Computed values

1. TiAlN₂ [I4₁/amd], interstitial Cl atom (Clᵢ), Cl takes a site of N and pushes that atom out, under 1 bar each of HCl and H2, if no compound forms: DFT-r2SCAN (remark: not checked against measurements; the small cell strains the interstitial, raising its energy) log₁₀ ceq (dissolved Cl atoms per host atom, T = 100 °C) -120.2, log₁₀ ceq (dissolved Cl atoms per host atom, T = 400 °C) -68.9, log₁₀ ceq (dissolved Cl atoms per host atom, T = 800 °C) -45.0